Simulation summary

When a C atom (in C4H13AlNO; bonded to 3 H and C) of the adsorbed product of the step O-AlH2(NEtMe2)* + H2O → O-AlH(OH)(NEtMe2)* + H2 (earlier: AlH3(NEtMe2) binds at O-H and loses H as H2) on hydroxylated α-Al2O3(0001), with 15.3 bridging OH per nm² (coverage 0.73 per nm²) is calculated with HSE06 ΔSCF on r2SCAN+rVV10 geometries (remark: not checked against measurements; the product may have lower forms), the core-level C 1s binding-energy shift (relative to C bonded to 3 H and C in gaseous AlH3(NEtMe2)) is -1.84 eV.
When an N atom (in C12H29N3Ta; bonded to C and Ta) of the adsorbed product of the step O-H* + Ta(NtBu)(NEt2)3 → O-Ta(NtBu)(NEt2)2* + HNEt2 on amorphous Ta2O5 with 4.7 OH per nm² (coverage 0.79 per nm²) is calculated with PBEsol ΔSCF on r2SCAN+rVV10 geometries (remark: not checked against measurements; one small patch, and a learned potential made the glass; the surface is metastable, as it has a lower form; the product may have lower forms), the core-level N 1s binding-energy shift (relative to N bonded to C and Ta in gaseous Ta(NtBu)(NEt2)3) is -1.12 eV.
When a Si dangling bond (backed by two Si and one Ge) with N in place of the Si near the interface of SiO2 on Si0.5Ge0.5(001) strained to Si (0.8 Å into the Si0.5Ge0.5 from interface 2) is calculated with HISS (remark: one site in one model; one charge is only metastable; the same calculation in HSE06 missed its lab check), the Fermi level position above the Si$_{0.5}$Ge$_{0.5}$ VBM where the stable charge state changes between 0 and -1 is 1.20 eV and the Fermi level position above the Si$_{0.5}$Ge$_{0.5}$ VBM where the stable charge state changes between -1 and -2 is 1.15 eV.
We ran r2SCAN+rVV10//rev-vdW-DF2 on a SiHOCH(CH$_{3}$)$_{2}$ surface species on C54-TiSi$_{2}$(131) with Si and Ti in the outermost layer (axis lengths a < b < c) (remark: the same calculation in rev-vdW-DF2 missed its lab check) and found that its E$_{form}$ using CH$_{4}$, H$_{2}$O, SiH$_{4}$ and H$_{2}$ gases as references is -0.33 eV.
When an O atom (bonded to 2 Ga and 1 Zn; to 1 In, 2 Ga and 1 Zn without the defect; 2.59 Å from the defect) at interstitial H (charge -1; as a hydroxyl; nearest metals Zn at 2.4 Å, Ga at 2.5 Å, In at 2.6 Å, Zn at 2.7 Å and Zn at 2.7 Å) in amorphous indium gallium zinc oxide with an atomic ratio of In:Ga:Zn = 1:4:1 is calculated with LAK on r2SCAN geometries (remark: such values missed their lab check; a learned potential made the glass; it may ionize in a larger cell; metals trap two of the electrons, and in HSE06 such forms are almost never as stable as charge +1), the ¹⁷O quadrupolar coupling constant C_Q is 1.57 MHz.
When a Ga atom (with a share of the trapped electrons; neighbours O at 1.95, 1.95 and 1.98 Å; nearest metal Zn at 2.56 Å; 1.46 Å from the defect) at an O vacancy with one H 2.6 Å away (charge -1; as H on metal; the missing O was bonded to 1 Ga and 3 Zn; the metals nearest to the vacant site are Ga at 1.5 Å, Zn at 1.7 Å, Zn at 1.8 Å, Zn at 3.0 Å and Ga at 3.3 Å) in amorphous indium gallium zinc oxide with an atomic ratio of In:Ga:Zn = 1:3:2 is calculated with LAK on r2SCAN geometries (remark: such values missed their lab check; a learned potential made the glass; metals trap two of the electrons, and in HSE06 such forms are almost never as stable as charge +1), the ⁷¹Ga C_Q is 18.4 MHz and the EFG asymmetry parameter η is 0.73.
We ran HSE06 ΔSCF on r2SCAN+rVV10 geometries on a C atom (in C2H6N; bonded to 3 H and N; one of 2 alike) of the adsorbed product of the step Hf(NMe2)4 → Hf(NMe2)3* + NMe2* on Ge(100)-p(2×2) (clean, buckled dimers) (0.78 nm⁻² coverage) (remark: not checked against measurements; the product may have lower forms) and found that its core-level C 1s binding-energy shift relative to C bonded to 3 H and N in gaseous Hf(NMe2)4, a mean over 8 such atoms is -0.95 eV.
When the Li interstitial (Li$_\text{i}$) in Al$_{7}$BN$_{8}$ in Cm (alloy with an ordered atomic arrangement) is calculated with HSE06 (remark: this charge state isn't settled), the nearest-neighbour distance d$_{NN}$ of Li (neighbour: N), charge -1 is 1.80 Å and the nearest-neighbour distance d$_{NN}$ of Li (neighbour: N), charge -3 is 1.82 Å.
When an Al atom (in C2H6Al; bonded to 2 C, and to Cl of the surface) of reacted AlMe3 (split into C2H6AlCl (with Cl from the slab, with no bond to the surface) and CH3 (on Si)) on low-cristobalite SiO$_{2}$(101) with surface chlorine at an areal density of 4.9 nm⁻² (0.61 nm⁻² coverage) is calculated with r2SCAN ΔSCF on r2SCAN+rVV10 geometries (remark: not checked against measurements; other products may be lower), the Al 2p3/2 core-level shift vs. Al bonded to 3 C in gas-phase Al(CH3)3 is 0.03 eV, the initial-state part of the Al 2p3/2 shift relative to Al bonded to 3 C in gaseous AlMe3 is 0.91 eV and the final-state part of the Al 2p3/2 CLS vs. Al bonded to 3 C in gas-phase trimethylaluminum is -0.88 eV.
When GaN(10$\bar{1}$0) passivated by one OH on each outermost Ga and one H on each outermost N, with 1.0 HCl per nm² adsorbed (0.99 nm² supercell) is calculated with r2SCAN+rVV10 (remark: a rebuilt layer, which a real surface needn't reach; from a provisional projection), the mean ICOHP per H–N bond, added H with 1 N neighbours is -8.80 eV and the avg. H-N bond order from ICOBI, added H on 1 N is 0.89.
When a Si dangling bond (backed by two Si and one Ge, a centre of the Pb family) with added CH3 near the interface of SiO$_{2}$ layer on Si$_{0.75}$Ge$_{0.25}$(001) strained to match silicon in-plane (Si$_{0.75}$Ge$_{0.25}$ side of interface 1, d = 0.9 Å) is calculated with HISS (remark: one site in one model; the site was built around H, so may be tight; a lower structure may be missing; its depth differs with its charge; not checked against measurements), the passivation reaction energy (negative if exothermic) exchanging atoms with graphite and H2 molecules (Fermi level at mid-gap of Si0.75Ge0.25) is -1.98 eV and the ΔE$_{r}$ of passivation by CH$_{4}$ releasing 1/2 H$_{2}$ (ΔE$_{r}$ < 0 exothermic), E$_{F}$ = midgap of Si$_{0.75}$Ge$_{0.25}$ is -0.53 eV.
We ran optB86b-vdW on an antiparallel bilayer of GaSe-type InS in AbbA CbbC stacking (sites lettered from the bottom, anions in capitals) (remark: not checked against measurements) and found that its stacking energy relative to AbbA BaaB is -2.49 meV per unit cell, its perpendicular distance between facing atomic planes of neighbouring layers is 2.911 Å, its interlayer C-mode frequency (rigid-layer approximation) is 15.7 cm-1 and its rigid-layer LBM frequency is 25.0 cm-1.
We ran LC-ωPBE-D3(BJ)/SMD//B3LYP-D4 on the aqueous cleavage of the Si-O bond of Si(OSiH3)2F-OSiH3 (a cluster model of SiO2) by acetic acid (3 further explicit waters, etchant at 1 mol/L, an alternative to the lowest path found, associative path) (remark: this method missed its lab check) and found that its effective activation Gibbs energy at 25 °C (maximum rise above the lowest preceding minimum, reactants included) is 80.2 kJ/mol.
We ran r2SCAN on oxygen interstitial (O_i) in a-In-Ga-Zn-O with In:Ga:Zn = 10:1:1 (at a site where it relaxes in charge state 0 to a peroxide ion, with O–In bonds of 2.17 and 2.21 Å on one O and 2.16 and 2.24 Å on the other) (remark: a learned potential made the glass; not checked against measurements, and a related check on crystals missed; one site in one model; includes a lasting rearrangement of the glass) and found that its (0/-2) CTL above the VBM is 0.91 eV.
When the reaction GeH4(g) → GeH3* + H* (dissociative adsorption; GeH3 goes to the B atom and H to the Ge atom) at the two atoms of one dimer (bare Ge and bare B) on 2×1-reconstructed clean Ge(001) (2.56 nm² supercell) is calculated with r2SCAN+rVV10 (remark: not checked against measurements), the pre-reaction adsorption energy, negative when bound is -0.38 eV and the reaction energy for the lowest-energy site found, from separated reactants to product is -1.87 eV.
We ran ωB97X-D3(BJ) on the metathesis reaction B(CH$_{2}$CH$_{3}$)(CH$_{3}$)$_{2}$ + Zn(C$_{2}$H$_{5}$)$_{2}$ → B(CH$_{2}$CH$_{3}$)$_{2}$(CH$_{3}$) + Zn(C$_{2}$H$_{5}$)(CH$_{3}$) in the gas phase and found that its bond length r(B–C) (reactant 1, reacting bond) is 1.58 Å, its Mayer bond order in reactant 1 of the B–C bond involved in the reaction is 1.20, its Hirshfeld charge q_B in reactant 1 is 0.20 e, its reacting Zn-C bond distance in reactant 2 is 1.96 Å, its Mayer bond index for the Zn-C bond that reacts in the second reactant is 0.97 and its Hirshfeld partial charge on the Zn atom of the second reactant is 0.48 e.
We ran LAK on r2SCAN geometries on an O atom (bonded to 2 Ga and 1 Zn; 3.17 Å from the defect) at interstitial H (charge -1; as H on metal; nearest metals Zn at 1.7 Å, Ga at 1.9 Å, Ga at 2.8 Å, In at 2.8 Å and Zn at 2.9 Å) in amorphous indium gallium zinc oxide with an atomic ratio of In:Ga:Zn = 1:3:6 (remark: such values missed their lab check; a learned potential made the glass; usually not the lowest form at this charge) and found that its ¹⁷O quadrupolar coupling constant C_Q is 4.93 MHz.
When the Si–N complex (Si$_\text{Hf}$–N$_\text{O}$) in hafnium dioxide in Pca2$_{1}$ (charge +1, at a 3-fold site of O, C1 symmetry, local vibrational mode: the 2nd highest of 3, mainly a stretch of O-Si) is calculated with HSE06 at r2SCAN's lattice (remark: its lab check passed, but had no case like this), the vibrational frequency in the harmonic approximation is 879 cm-1.
We ran HSE06 on r2SCAN geometries on an O atom (bonded to 2 Ga and 1 Zn; 2.86 Å from the defect) at an O vacancy with one H 2.9 Å away (charge -1; as H on metal; the missing O was bonded to 1 In, 1 Ga and 2 Zn; the metals nearest to the vacant site are Ga at 1.7 Å, In at 1.9 Å, Zn at 2.2 Å, Zn at 2.3 Å and In at 3.6 Å) in amorphous indium gallium zinc oxide with an atomic ratio of In:Ga:Zn = 3:2:1 (remark: such values missed their lab check; a learned potential made the glass; it may ionize in a larger cell; metals trap two of the electrons, and in HSE06 such forms are almost never as stable as charge +1) and found that its ¹⁷O quadrupolar coupling constant C_Q is 5.34 MHz.
We ran DD-RSH-CAM on a Be atom occupying a Zr lattice site (Be$_\text{Zr}$) in HZO in Cmmm (remark: a further charge may be stable) and found that its maximum stable charge state is 3 e and its minimum stable charge q$_{min}$ is -2 e.
When interstitial C close to the interfaces between SiO$_{2}$ and both polar basal faces of 4H-SiC (model 3) (0.6 Å into the amorphous SiO2 from interface 2, the C face, (000-1), of 4H-SiC against SiO2, bonded to 1 C + 1 O at charge +2, bonded to 1 C + 1 H + 1 O + 1 Si at charge -2, Fermi level at the VBM of 4H-SiC, against graphite) is calculated with HISS (remark: one site in one model; includes a wider rearrangement of the stack; the defect moves or rebonds away from this site; not checked against measurements), the E$_{f}$ (q = -2) is 9.23 eV.
When (Y, Mo):ZrO$_{2}$, antipolar orthorhombic Pbca, Y/(all cations) = 6.25%, Mo/(all cations) = 3.12% (fully relaxed, single Zr$_{29}$Y$_{2}$MoO$_{64}$ SQS) is calculated with r2SCAN+rVV10, the O effective coordination number is 3.4 and the mean bond distance of O to its bonded neighbours is 2.141 Å.
When the reaction ZrI$_{4}$* + AlI$_{2}$* → AlI$_{3}$* + ZrI$_{3}$* on D0₂₃-structured ZrAl$_{3}$(110) with Al termination is calculated with harmonic transition-state theory on RPBE//rev-vdW-DF2 (remark: only an estimate, as no saddle converged; further bonds break past the saddle), the log10 of the forward rate constant in s⁻¹ at 200 °C, per site at unit coverages is 5.9, the log10 of the forward rate constant in s⁻¹ at 300 °C, per site at unit coverages is 7.1, the log10 of the forward rate constant in s⁻¹ at 400 °C, per site at unit coverages is 7.9 and the log₁₀(k_−1/s⁻¹), reverse step, per site with θ = 1 for each reacting adsorbate, T = 300 °C is 8.7.
We ran optB86b-vdW on r2SCAN geometries on Au migration by the interstitial mechanism in ZrC in Fm-3m (remark: not checked against measurements) and found that its migration energy for three-dimensional diffusion is 3.18 eV, its transition-state solution energy of Au, highest saddle, vs. elemental bulk Au is 9.86 eV, its true interstitial energy above the ground-state configuration on a host lattice site is 2.63 eV and its direct interstitial hopping barrier (no intermediate substitutional configuration) is 0.55 eV.
We ran HSE06//r2SCAN+rVV10 on a single Y adatom on clean InP(110) (remark: the same calculation in r2SCAN+rVV10 missed its lab check on barriers; the adatom is metastable, as it's lower once it enters or rearranges the surface; it may sink or react before it hops; it lies within the top layers, so is no ordinary adatom) and found that its E$_{a}$ for hopping along the fast-diffusion direction is 0.839 eV and its second-lowest directional hopping barrier for surface diffusion is 1.468 eV.
We ran rev-vdW-DF2 on an ordered monolayer of the carboxylic acid C11H5F17O2 (R-COOH → RCOO* + H*, R = 1H,1H,2H,2H-perfluorodecyl, H* on a surface anion) on bare tetragonal SrTiO3(001), SrO-ended (2.2 molecules per nm², 2 per cell) (remark: this kind of calculation missed its lab check; such tilts were far too large) and found that its mean θ$_{tilt}$ (tail axis to surface normal) is 58 degrees.
We ran LDA on perovskite SrHfO3 with 1 Ge for Hf in 8 formula units (stress-free, space group P-1, pseudocubic axes a ≤ b ≤ c) (remark: the same calculation in PBEsol on the r2SCAN+rVV10 structure missed its lab check; functionals give different space groups) and found that its a-axis high-frequency permittivity ε$_{∞}$ is 4.44, its ε$_{∞}$ (E ∥ b) is 4.46 and its ε^∞_cc is 4.47.
When the cleavage of the Al–N bond by HF in water for the AlF$_{2}$(H$_{2}$O)-NHAl(OH)$_{2}$(H$_{2}$O) cluster model of AlN (pathway with the entering group first bound to the metal, at 1 M etchant with 3 more explicit waters) is calculated with r2SCAN-D4/SMD//B3LYP-D4 (remark: this method missed its lab check; the metal has fewer neighbors than in many solids, so may react far more easily than its film; the metal may hold too few waters; ωB97M-V's barriers on metals are below measured ones; forms with a further bridge, which can be much lower, were left out), the effective activation Gibbs energy at 25 °C (maximum rise above the lowest preceding minimum, reactants included) is 46.6 kJ/mol and the log10 of the pseudo-first-order Eyring rate constant per bond in s⁻¹ at 25 °C and 1 mol/L etchant is 4.6.
We ran HSE06 on the La–Ga complex (La$_\text{Zr}$–Ga$_\text{Zr}$) in m-zirconium oxide (charge -1, spin 1/2, about C1 symmetry, nucleus: Zr with 7 O at 2.02 to 2.34 Å, 2.14 Å from the atom with the most spin) (remark: this charge is never the stable one; the isotropic part is numerically unsure by about 3 MHz; the isotropic part lacks core polarization) and found that its isotropic ⁹¹Zr HFCC is 3.37 MHz.
We ran PBEsol ΔSCF on HSE06 geometries on an N atom (bonded to 1 H at 1.02 Å and 2 Si at 1.69 to 1.72 Å; 2.8 Å from the defect's centre; 2.8 Å into the amorphous Si3N4 from the interface at the Ga face (0001) of GaN) at an N dangling bond (backed by two Si and one Ga) (charge -1; 1.1 Å into the amorphous Si3N4 from the interface at the Ga face (0001) of GaN) in a stack of Si3N4 on the polar faces of GaN (remark: atoms' shifts narrowly missed their lab check; one small model of the interface) and found that its defect-induced shift in the N 1s binding energy of the same atom is -0.76 eV, its N 1s binding-energy shift excluding final-state screening, vs. the same atom with no defect is -0.76 eV and its final-state component of the N 1s CLS vs. the same atom in the defect-free cell is 0.00 eV.
When the vacancy–Al complex (V$_\text{Y}$–Al$_\text{Y}$) in cubic yttrium(III) oxide (charge -3, on the Y site with 6 O at 2.28 Å and the Y site with 6 O at 2.25 to 2.33 Å, atom: O with 3 Y at 2.14 to 2.25 Å, 2.6 Å from the defect) is calculated with r2SCAN, the O Bader charge q (ground state) is -1.42 e and the Δq$_{Bader}$(O) relative to the pristine bulk is 0.05 e.
When CF$_{3}$C(O)O(ads) on Rh(100) is calculated with rev-vdW-DF2, the shortest O–Rh bond length between adsorbate and surface is 2.09 Å, the r(O–C) within the adsorbate is 1.26 Å, the d_C–C of the adsorbed species is 1.55 Å and the length of the longest C-F bond within the adsorbed species is 1.36 Å.